First-principles data

1. BaCaSbF (space group P4/nmm, tetragonal): SevenNet-l3i5+D3(BJ) (machine-learned potential) (remark: doubtful: it relaxed to a cell whose proportions differ from the given one's by over 8%) isotropic shear modulus μ (Hill approximation) 10.39 GPa, isotropic Young's modulus in the Voigt–Reuss–Hill (VRH) scheme 28.45 GPa, elastic constant C11 43.71 GPa, elastic constant C12 23.59 GPa, elastic constant C13 34.63 GPa, elastic constant C33 73.44 GPa
2. KCuF2 (space group R-3m, rhombohedral): SevenNet-l3i5 (machine-learned potential) isotropic shear modulus μ (Hill approximation) 3.78 GPa, isotropic Young's modulus in the Voigt–Reuss–Hill (VRH) scheme 10.74 GPa, elastic constant C11 22.15 GPa, elastic constant C12 15.74 GPa, elastic constant C13 23.06 GPa, elastic constant C33 64.28 GPa
3. MoCo2 (space group Cmcm): MACE-MPA-0 (machine-learned potential) isotropic shear modulus μ (Hill approximation) 90.34 GPa, isotropic Young's modulus in the Voigt–Reuss–Hill (VRH) scheme 238.5 GPa, Poisson's ratio (Voigt–Reuss–Hill average) 0.320, longitudinal sound speed in the polycrystalline material 5.906 km/s, S-wave velocity of the polycrystalline material 3.037 km/s, elastic-constant Debye temperature TD 441.3 K
4. ordered Cd0.25Hg0.5Zn0.25Te (space group P-4m2, tetragonal): LDA isotropic shear modulus μ (Hill approximation) 16.49 GPa, isotropic Young's modulus in the Voigt–Reuss–Hill (VRH) scheme 44.38 GPa, elastic constant C11 73.77 GPa, elastic constant C12 28.55 GPa, elastic constant C13 40.99 GPa, elastic constant C33 61.23 GPa
5. Y2ScAlO6 (space group C2/m): SevenNet-0 (machine-learned potential) isotropic shear modulus μ (Hill approximation) 66.04 GPa, isotropic Young's modulus in the Voigt–Reuss–Hill (VRH) scheme 175.0 GPa, maximum zone-centre phonon frequency ω_max of the modelled cell 693.8 cm-1, Poisson's ratio (Voigt–Reuss–Hill average) 0.325, longitudinal sound speed in the polycrystalline material 7.174 km/s, S-wave velocity of the polycrystalline material 3.655 km/s
6. Zr5NbC2N4 (space group Amm2, orthorhombic): MACE-MPA-0 (machine-learned potential) isotropic shear modulus μ (Hill approximation) 86.16 GPa, isotropic Young's modulus in the Voigt–Reuss–Hill (VRH) scheme 227.5 GPa, Poisson's ratio (Voigt–Reuss–Hill average) 0.320, longitudinal sound speed in the polycrystalline material 7.058 km/s, S-wave velocity of the polycrystalline material 3.630 km/s, elastic-constant Debye temperature TD 510.6 K
7. Rb4Pd2SeS3 (space group Cm): PBEsol isotropic shear modulus μ (Hill approximation) 16.53 GPa, isotropic Young's modulus in the Voigt–Reuss–Hill (VRH) scheme 42.62 GPa, maximum zone-centre phonon frequency ω_max of the modelled cell 314.0 cm-1, energy of mixing ΔE_mix (reference states: Rb2PdS2 and Rb2PdSe2, both in space group Immm) 3.925 meV atom⁻¹, Poisson's ratio (Voigt–Reuss–Hill average) 0.290, longitudinal sound speed in the polycrystalline material 3.484 km/s
8. VGa3 (space group I4/mmm, tetragonal): SevenNet-0 (machine-learned potential) isotropic shear modulus μ (Hill approximation) 19.25 GPa, isotropic Young's modulus in the Voigt–Reuss–Hill (VRH) scheme 54.70 GPa, elastic constant C11 131.0 GPa, elastic constant C12 127.4 GPa, elastic constant C13 86.32 GPa, elastic constant C33 171.9 GPa
9. Ta2AlB (space group P63/mmc, hexagonal): PET-OMat-S (machine-learned potential) isotropic shear modulus μ (Hill approximation) 107.5 GPa, isotropic Young's modulus in the Voigt–Reuss–Hill (VRH) scheme 265.2 GPa, elastic constant C11 286.5 GPa, elastic constant C12 96.68 GPa, elastic constant C13 111.2 GPa, elastic constant C33 285.5 GPa
10. YBiO2I2 (space group P4mm): MACE-MPA-0+D3(BJ) (machine-learned potential) isotropic shear modulus μ (Hill approximation) 24.13 GPa, isotropic Young's modulus in the Voigt–Reuss–Hill (VRH) scheme 59.39 GPa, elastic constant C11 113.3 GPa, elastic constant C12 34.01 GPa, elastic constant C13 13.87 GPa, elastic constant C33 36.93 GPa
11. ordered InSn0.5Ge0.5As (space group P1, triclinic): MACE-MPA-0 (machine-learned potential) isotropic shear modulus μ (Hill approximation) 8.99 GPa, isotropic Young's modulus in the Voigt–Reuss–Hill (VRH) scheme 24.80 GPa, Poisson's ratio (Voigt–Reuss–Hill average) 0.379, longitudinal sound speed in the polycrystalline material 2.782 km/s, S-wave velocity of the polycrystalline material 1.226 km/s, elastic-constant Debye temperature TD 138.3 K
12. ZrTa3Al2 (space group Fmm2, orthorhombic): PET-OMat-S (machine-learned potential) isotropic shear modulus μ (Hill approximation) 59.27 GPa, isotropic Young's modulus in the Voigt–Reuss–Hill (VRH) scheme 157.0 GPa, Poisson's ratio (Voigt–Reuss–Hill average) 0.324, longitudinal sound speed in the polycrystalline material 4.666 km/s, S-wave velocity of the polycrystalline material 2.380 km/s, elastic-constant Debye temperature TD 301.8 K